Calculated properties

According to GGA-PBEsol, a neutral missing vanadium atom (Va_V) (5-fold site) in V2TiHfO8 (Cm, No. 8) (supercell of 36 atoms) has a mean radial displacement of the defect's first coordination shell (positive outward) of 0.157 Å and a maximum atomic displacement in the host lattice of 0.270 Å.